Computed values

With HSE, we obtain for Te replacing S in Mg₃SSe₂ (Cc) (site fraction 1/6) (remark: doubtful: it includes the strain energy of another functional's geometry) an energy of substitution of 1.23 eV.
With HSE, we obtain for P replacing N in LaZrN₂ (R3̄m) (site fraction 1/14) an energy of substitution of 1.83 eV.
Calculations on In replacing Ga (site 2 of 2) in Ti₄AuGa₃ (P4/mmm) (site fraction 1/12) with GGA-PBEsol yield an energy of substitution of 0.90 eV.
Calculations on Ca replacing Sr in rocksalt strontium monoxide (Fm3̄m) (site fraction 1/16) with vdW-DF3-opt2 yield an energy of substitution of -0.25 eV.
With r2SCAN+rVV10, we obtain for Ni substituting for Ir (next to 10 Ir and 2 Mo) in MoIr7 (Fm-3m) (1 in 28) an energy of substitution of 0.49 eV.
With SG4, we obtain for Br substituting for S in stannite Cu2HgGeS4 (I-42m) (1 in 16) (remark: doubtful: it includes the strain energy of another functional's geometry) an energy of substitution of 0.87 eV.
With DFT-LDA, we obtain for As replacing Ge in V₇Ge (Pm3̄) (site fraction 1/4) (remark: doubtful: it includes the strain energy of another functional's geometry) an energy of substitution of -0.56 eV.
With r²SCAN, we obtain for Al substituting for Ga in In3Ga2N5 (I-4m2) (1 in 10) an energy of substitution of -1.82 eV.
Calculations on Zr replacing Mg (4-fold site) in majindeite (Mg₂Mo₃O₈) (site fraction 1/4) with GGA-PBEsol (remark: doubtful: this method may have relaxed the cell to another structure than the given one) yield an energy of substitution of -0.18 eV.
Calculations on vanadium replacing Al (site 2 of 2) in D022 titanium trialuminide (I4/mmm) (site fraction 1/27) with r2SCAN+SOC (remark: doubtful: it includes the strain energy of another functional's geometry) yield an energy of substitution of 1.21 eV.
With r2SCAN+rVV10, we obtain for Ga replacing Ge in germanium(II) iodide (P6₃mc) (site fraction 1/8) an energy of substitution of 0.02 eV.
Calculations on Li substituting for Zr in rock-salt ZrC (Fm-3m) (1 in 16) with PET-OMat-S (machine-learned potential) yield an energy of substitution of 5.62 eV.
With PET-OMat-S (machine-learned potential), we obtain for Ge replacing Si (next to 2 Si) in Y₃Si₄ (Cmcm) (site fraction 1/16) an energy of substitution of -0.04 eV.
Calculations on Al replacing Pt in TiPtTe₄ (P3̄m1) (site fraction 1/4) with BEEF-vdW yield an energy of substitution of 0.24 eV.
Calculations on Cl replacing S (site 2 of 2) in Y₄AgSeS₂ (P2/m) (site fraction 1/8) with GGA-PBEsol yield an energy of substitution of 1.66 eV.
With GGA-PBEsol, we obtain for Br replacing Cl (next to 3 K, 1 Rb and 2 Tl) in RbK₂TlCl₄ (P2/m) (site fraction 1/16) an energy of substitution of 0.27 eV.